First-principles data

formula	space group	case	method	remark	result
reaction GeH2(GeH3)-GeH3 + H2O (Ge-Ge cleavage, aqueous, Ge cluster model)	-	1 further explicit water, in pure water, direct path with no adduct	LC-ωPBE-D3(BJ)/SMD//B3LYP-D4	this method missed its lab check	Gibbs free energy of association of the separated reactants into the reactant complex at 25 °C 18.6 kJ/mol; G_rel(TS) referenced to separated reactants, Ge-O bond making, Ge-Ge bond breaking plus H transfer, 25 °C 209.0 kJ/mol; relative Gibbs energy of the post-reaction complex (25 °C, separated reactants as zero) 38.5 kJ/mol
an extra H atom in amorphous Ta50Si20N30	-	in one cell, at the highest saddle of the easiest endless path, with nearby atoms Si 1.74, Ta 1.89, Si 2.03 Å away, without zero-point energy	PBEsol on rescaled r²SCAN geometries	not checked against measurements; for H in metallic glasses such barriers are mostly above the measured ones; a learned potential made the glass	E_a,perm (per atom, vs. H2 gas) 0.66 eV; activation energy for diffusion Q_d 1.06 eV
sapphire (alumina)	-	complex formed by an aluminum vacancy defect and a calcium-for-aluminum substitution (v_Al–Ca_Al), charge -3, spin 1/2, about C1 symmetry, nucleus: Al with 6 O at 1.82 to 1.97 Å, 3.86 Å from the atom with the most spin	r²SCAN on HSE06 geometries	the isotropic part lacks core polarization	²⁷Al isotropic hyperfine coupling constant 14.7 MHz; ²⁷Al dipolar hyperfine coupling b (A_∥ = a_iso + 2b) 3.89 MHz
the gas-phase dissociative ionization e⁻ + CrCp(CO)(NO) → Cr(CO)(NO) + Cp⁺ + 2 e⁻	-	-	ωB97M-V//ωB97X-D3(BJ)	not checked against measurements; spin-contaminated	0 K thermochemical threshold energy 11.94 eV
Te-site W in free-standing 2H-MoTe2 single layer	-	-	r²SCAN+rVV10	such values missed their lab check	transition level ε(2+/+) measured from the VBM -0.44 eV; transition level ε(2+/+) measured down from the CBM 1.61 eV; (+2/+1) transition level referenced to vacuum -5.51 eV; transition level ε(+/0) measured from the VBM 0.23 eV; transition level ε(+/0) measured down from the CBM 0.94 eV; (+1/0) transition level referenced to vacuum -4.85 eV
MoO2Br2(ads) → MoOBr2(ads) + O(ads) on Mo(321) at a CH3 precoverage of 7.2 nm⁻²	-	1.11 nm² cell	optB88-vdW//rev-vdW-DF2	the same calculation in rev-vdW-DF2 missed its lab check on clean surfaces' barriers; the layer rearranges into a higher form than its reference, and a lower one may exist; the barrier may be too high, as the path starts above the reactants' lowest state; the search may have missed a lower arrangement of the layer	forward activation barrier from the adsorbed reactant 0.98 eV
ZrSiO4	I41/amd	Ru on Si's site	DFT-r2SCAN	the spin is unsure	number of unpaired electrons in the +3 charge state 1; number of unpaired electrons in the +2 charge state 2; number of unpaired electrons in the -2 charge state 2; number of unpaired electrons in the -3 charge state 1; number of unpaired electrons in the -4 charge state 0.0; m_loc(Ru), q = +3, PAW-sphere projection 0.54 μ_B
dissociation of adsorbed CHCCHCHC to adsorbed CHCCH and CHC on N-terminated ε-TaN(10-11)	-	-	harmonic transition-state theory on r²SCAN+rVV10//rev-vdW-DF2	the same calculation in rev-vdW-DF2 missed its lab check on barriers; the barrier may be far too high, as the path may not begin at the reactant's lowest pose	decadic logarithm of the forward rate coefficient in s⁻¹ at 200 °C 3.4; decadic logarithm of the forward rate coefficient in s⁻¹ at 300 °C 5.3; decadic logarithm of the forward rate coefficient in s⁻¹ at 400 °C 6.6; log10 of the reverse rate constant in s⁻¹ at 300 °C, per site at unit coverages 1.9
a-In–Ga–Zn–O with cation ratio In:Ga:Zn = 1:3:2	-	12 In atoms, defect-free, quenched sample 6	DFT-r2SCAN	such values missed their lab check, which had only other elements; a learned potential made the glass	absolute indium-115 quadrupolar coupling C_Q averaged over all indium atoms 212 MHz; average magnitude of C_Q(¹¹⁵In) for the 6 In atoms bonded to 5 O 256 MHz; average magnitude of C_Q(¹¹⁵In) for the 6 In atoms bonded to 6 O 168 MHz
wurtzite gallium nitride	-	complex formed by an oxygen-for-nitrogen substitution and a lithium-for-gallium substitution (O_N–Li_Ga), charge +1, spin 1, about C1 symmetry, nucleus: Ga with 4 N at 1.93 to 1.95 Å, 1.95 Å from the atom with the most spin, the 3rd highest in isotropic coupling's size of 3 such	DD-PBE0 on HSE06 geometries	-	⁶⁹Ga nuclear quadrupole coupling eQV_zz/h 12.9 MHz; spin density integrated over the atom's Voronoi cell -0.003 electrons
clean β-Si3N4(0001) surface	-	surface Si atom (bonded to 3 N, and to N of the adsorbate; 0.2 Å below the adsorbate-free surface's top heavy atom; Si-N 1.73 to 1.76 Å, Si-adsorbate N 1.74 Å) beside intact adsorbed SiH2(NHtBu)2, coverage 0.67 per nm²	HSE06 ΔSCF on r²SCAN+rVV10 geometries	its lab check passed, but had no case like this; the surface is metastable, as it has a lower form; partly dissociated, with a bond stretched by over 18%; at best metastable, as a reacted form is lower	E_B(Si 2p3/2) (adsorbate-free surface E_vac = 0, calibrated to one experimental line) 107.36 eV; XPS chemical shift of Si 2p3/2 from the substrate component 0.55 eV
the reaction Ni(cyclo[CCHCHCHCH])(CH2CHCH2)* → Ni(CH2CHCH2)* + cyclo[CCHCHCHCH]* on NiAl(100)	-	-	non-spin-polarized r²SCAN+rVV10//rev-vdW-DF2	the same calculation in rev-vdW-DF2 missed its lab check; these minima needn't be the lowest	forward barrier height from the neighbouring reactant-side minimum to the transition state 0.248 eV; barrier of the reverse reaction from the nearest minimum on the product side of the transition state 0.261 eV
fluorinated monoclinic ZrO2(001), with 7.5 bridging F per nm², after replacing 1.9 O per nm² by 2 F each	-	1.07 nm² cell	HSE06//r²SCAN+rVV10	a rebuilt layer, which a real surface needn't reach	E_HOMO of the slab's top half (vs. vacuum level) -9.72 eV; conduction band edge of the slab's upper half on the absolute (vacuum) scale -4.07 eV
wurtzite aluminum nitride	#186	antimony-for-nitrogen substitution (Sb_N), net spin 1 μB at charge +5 and 0 μB at charge +4, in a metastable form at charge +4	HISS	one charge is never the lowest (negative U); the spin is unsure; an unsure charge correction; one vibration describes it poorly; such values missed their lab check	mean number of phonons emitted (Huang–Rhys factor) on relaxing in charge state +5 from the charge +4 geometry 51; energy of the effective phonon mode at charge +5, 1D configuration coordinate for the +5/+4 transition 23 meV; mean number of phonons emitted (Huang–Rhys factor) on relaxing in charge state +4 from the charge +5 geometry 69; energy of the effective phonon mode at charge +4, 1D configuration coordinate for the +5/+4 transition 17 meV; FWHM at 0 K of the luminescence from electron capture by a centre of charge +5 0.41 eV
gallium zinc oxide (amorphous, 5 Ga per 1 Zn)	-	O atom (bonded to 2 Ga and 1 Zn; 3.49 Å from the defect) at an O vacancy (charge 0; the missing O was bonded to 2 Ga and 1 Zn; nearest metals Ga at 1.2 Å, Ga at 1.6 Å, Zn at 2.5 Å, Ga at 3.1 Å and Ga at 3.3 Å)	LAK on r²SCAN geometries	such values missed their lab check; a learned potential made the glass	NQCC C_Q for ¹⁷O 5.16 MHz
Ir in place of one Si atom 0.6 Å below the Ni-terminated δ-Ni2Si(100) surface	-	axes b < a < c	rev-vdW-DF2	-	height h of Ir above the top atoms of the bare surface -1.21 Å; off-centre displacement of the iridium atom 0.61 Å; r(Ir–nearest Ni) 2.41 Å; r(Ir–nearest Si) 2.52 Å; q_Bader(Ir) -0.54 e; maximum host-atom displacement Δr_max 0.41 Å
a 4-atom Zn cluster on bare TiC(100)	-	lowest form found, unreacted with the surface	r²SCAN+rVV10	this method missed its lab check	binding energy per atom relative to isolated adatoms (positive = bound) 0.84 eV; energy to remove one atom from the cluster as an isolated adatom 1.12 eV; energy per atom above the bulk-metal reference 0.43 eV; E_bind per atom, free-atom reference (positive = stable) 1.26 eV; dissociation energy into adsorbed 2-atom and 2-atom clusters 1.21 eV
hydrogen interstitial (H_i) in a-In-Ga-Zn-O with In:Ga:Zn = 2:2:1	-	168-atom sample no. 6	DD-PBE0 + transition-state theory with r²SCAN prefactors	a learned potential made the glass; the activation energy is too high, to judge by measurements; corrected for the glass's own relaxation	activation energy for defect diffusion (charge +1, 100–400 °C) 1.11 eV; log₁₀(D₀ / cm² s⁻¹) for charge state +1, 100–400 °C -1.7
HZO	#7	complex formed by an oxygen vacancy defect and a lanthanum-for-hafnium substitution (v_O–La_Hf), polar orthorhombic phase, Hf and Zr in alternate (001) planes, charge -2, spin 1/2, on the O site with 2 Hf and 1 Zr at a mean 2.11 Å, about C1 symmetry, nucleus: O with 2 Zr at 2.04 to 2.12 Å and 1 Hf at 2.07 Å, 6.22 Å from the atom with the most spin	DFT-HSE06	-	p-orbital spin population in the atom's PAW sphere 0.009 electrons
hexagonal lanthanum oxide	-	complex formed by a lanthanum vacancy defect and a hafnium-for-lanthanum substitution (v_La–Hf_La), in its lowest form at each charge	DD-r²SCAN	not checked against measurements	lowest principal elastic dipole moment at charge 0 (positive sign: defect expands the lattice) 0.7 eV; intermediate eigenvalue of the elastic dipole tensor in charge state 0 (positive for lattice expansion) 4.8 eV; largest principal value of the elastic dipole tensor in charge state 0 (positive for lattice expansion) 6.7 eV
monoclinic hafnium oxide	-	complex formed by copper in an interstitial position and a carbon-for-oxygen substitution (Cu_i–C_O), charge 0, spin 1/2, on the O site with 4 Hf at a mean 2.20 Å, about C1 symmetry, nucleus: Cu with 1 C at 1.87 Å, 2 O at 1.91 to 1.98 Å and 3 Hf at 2.59 to 2.72 Å, part of the defect, 1.87 Å from the atom with the most spin	r²SCAN on HSE06 geometries	transition-metal guests' couplings missed their lab check; much of the isotropic part may be the PAW potential's error; the orbital term is left out, and may be large	isotropic ⁶³Cu HFCC -119 MHz
amorphous Ga2O3	-	O atom (neighbours Ga at 1.86 Å (which has 4 O), Ga at 1.86 Å (4 O), Ga at 1.93 Å (4 O)), defect-free, quenched sample 6, 1 eV broadening, energy scale calibrated to ZnO's measured peak	LAK with a full core hole on r²SCAN geometries	such values missed their lab check; a learned potential made the glass	onset energy of the oxygen K-edge NEXAFS spectrum at the 0.25 Mb level 533.40 eV; center of gravity of the O K-edge absorption from 528 to 548 eV 538.75 eV; E_peak (O K-edge XAS, peak 1 of 2) 534.8 eV; position of the 2nd of 2 oxygen K-edge absorption peaks 537.9 eV
gas-phase abstraction Pt(MeCp)(CH3)3 + O → Pt(MeCp)(CH2)(CH3)2 + OH	-	-	transition-state theory with Eckart tunneling on ωB97M-V//ωB97X-D3(BJ)	not checked against measurements	log10(k_∞/k_coll) at 100 °C -3.4; log10(k_∞/k_coll) at 200 °C -3.4; log10(k_∞/k_coll) at 300 °C -3.3; log10(k_∞/k_coll) at 400 °C -3.3
a-In–Ga–Zn–O with cation ratio In:Ga:Zn = 4:1:1	-	O atom (neighbours Ga at 1.80 Å (which has 4 O), Ga at 1.91 Å (5 O), In at 2.08 Å (5 O)), defect-free, quenched sample 6	LAK ΔSCF on r²SCAN geometries	not checked against measurements; a learned potential made the glass	O 1s binding energy relative to the average for oxygen in the defect-free film 0.46 eV
Rh(Me-amd)(CO)2 adsorbed on Rh(111) precovered with 10.2 Si per nm²	-	1.57 nm² cell, Me-amd: N,N'-dimethylacetamidinate	rev-vdW-DF2	this method missed its lab check on clean surfaces; the surface itself rearranges; a ligand is bound by another atom than usual; it binds differently on the clean surface	change in adsorption energy relative to the clean surface (positive = weaker binding) 0.09 eV
reaction Rh(CH2CHCH2)(CO)2* → Rh(CH2CHCH2)(CO)* + CO* on Si-terminated MnP-type RhSi(011) (axes b < a < c) precovered with 3.8 CH2CHCH2 per nm²	-	1.58 nm² cell	r²SCAN+rVV10//rev-vdW-DF2	the same calculation in rev-vdW-DF2 missed its lab check on clean surfaces' barriers; the layer has a lower arrangement that the search missed; the layer rearranges into a higher form than its reference, and a lower one may exist	forward activation barrier from the adsorbed reactant 0.44 eV
isolated Co adatom on Au(111) under 3% biaxial tensile strain	-	-	DFT-PBEsol	the same calculation in r2SCAN+rVV10 missed its lab check on metal adatoms	adsorption energy referenced to the isolated gas-phase atom (negative if bound) -3.448 eV
rutile tin dioxide	#136	complex formed by a gallium-for-tin substitution and an aluminum-for-tin substitution (Ga_Sn–Al_Sn), charge -1, spin 1/2, about Cs symmetry, nucleus: Sn with 6 O at 2.04 to 2.19 Å, 2.19 Å from the atom with the most spin	r²SCAN on HSE06 geometries	the isotropic part lacks core polarization	isotropic ¹¹⁹Sn hyperfine coupling constant A_iso 155 MHz; axial component b of the tin-119 hyperfine tensor (A∥ = A_iso + 2b) 7.60 MHz
rutile germanium dioxide	#136	complex formed by a nitrogen-for-oxygen substitution and a nitrogen-for-oxygen substitution (N_O–N_O), charge +2, C1 symmetry	RPBE at r²SCAN's lattice	-	N–N bond length at the defect 1.240 Å
Al(C2H5)2F adsorbed on the (10-11) facet of Ni2Al3 with Al as the terminating layer	-	-	optB88-vdW//rev-vdW-DF2	the same calculation in rev-vdW-DF2 missed its lab check on binding energies	harmonic free energy of adsorption at 10 Pa and 200 °C -0.66 eV; harmonic free energy of adsorption at 10 Pa and 300 °C -0.38 eV; harmonic free energy of adsorption at 10 Pa and 400 °C -0.11 eV
Ga vacancy near the Al2O3/Ga-terminated GaAs(001) interface	-	6.1 Å into the GaAs from interface 1, the upper cation-terminated (001) face of GaAs against Al2O3, at a site bonded to 4 As	TASK	one site in one model; the defect moves or rebonds away from this site; not converged with the cell's size; the same calculation in HSE06 missed its lab check	E(+1/-2) − E_V, with E_V of GaAs 0.32 eV
hydroxylated (101) face of α-cristobalite (SiO2) bearing 4.9 Q³ silanols per nm²	-	etch step (*O)HfF3 + H2O(g) → *OH + HfF3(OH)(g) (H2O breaking the last Hf-O back bond; once the site has reacted with 2 HF; Hf in place of the reacting Si atom; the site also has a dative bond to *OH), 1.63 nm² cell	r²SCAN+rVV10	the reference surface relaxed to a lower form; the saddle covers only part of the step	zero-point energy correction to the barrier relative to the adsorbed reactant -0.02 eV; ZPE correction to the transition-state energy relative to the separated reactants 0.10 eV